## ZrO2 [P4_2/nmc], under 6 GPa
DFT-PBEsol results
static permittivity: 36.9
expt.: ZrO2 (tetragonal, P42/nmc) at ambient pressure: static permittivity = 26 (ceramic, 298 K, at 100 kHz)

## SiGe [Pmma]
GW (G₀W₀@PBE) results
computed band gap: 0.87 eV
expt.: Si0.5Ge0.5 (alloy, amorphous): optical gap = 1.45 eV (film, hydrogenated a-Si,Ge:H, about 50 at.% Ge, glow discharge, Tauc plot)

## CoAgCu2 [Cmmm]
EAM (force field) results
remark: without LO-TO splitting
top optical phonon: 255 cm⁻¹

## SiO2 [P1]
PBE+D3(BJ) results
energy relative to the C2 structure: 0.00 meV/atom

## CrFeCl4 [Cm], +2.4% biaxial strain in the (001) plane
rev-vdW-DF2 results
net moment: 1.31 μB per atom

## Ni4SiGeO8 [F-43m]
DFT (LDA) results
remark: doubtful: the gap is so narrow that the bands may be inverted
hole mass (harmonic mean over directions): 1.658 m_e

## FeGeSi [Ima2], spins alternating (110) planes
DFT-PBEsol results
volume: 12.8 Å³ per atom

## TiSiC2 [P3m1], uniaxial [0001] strain of -0.5%
DFT-PBEsol results
remark: doubtful
mean electronic relative permittivity: 13.97